At the PET-OMat-S (machine-learned potential) level, Co4GaSn3 [Pmmm] shows a formation energy from the elements of 0.06 eV/atom. According to HSE06, WGeSi [P4/mmm] (remark: doubtful: it includes the strain energy of another functional's geometry) has a formation energy from the elements of -0.13 eV/atom. At the r²SCAN+rVV10 level, NbAu₂ [P6/mmm] shows a formation energy from the elements of -0.17 eV/atom. At the PET-MAD-S 1.6 (machine-learned potential) level, Al5Si [P-62m] shows a formation energy from the elements of 0.15 eV/atom. At the r²SCAN level, ZrScFePd [I4/mmm] shows a formation energy from the elements of -0.44 eV/atom. Experimentally, MgSiO3 (R-3) has a formation enthalpy of -1509 kJ/mol (akimotoite, 298 K). At the GGA-PBEsol level, MgSiO₃ ilmenite shows a formation energy from the elements of -2.87 eV/atom. According to HSE06, BaCu₂Sb₂ [P4/nmm] has a formation energy from the elements of -0.60 eV/atom. According to PET-MAD-S 1.6 (machine-learned potential), Rb3KTe2 [P-4m2] has a formation energy from the elements of -1.23 eV/atom.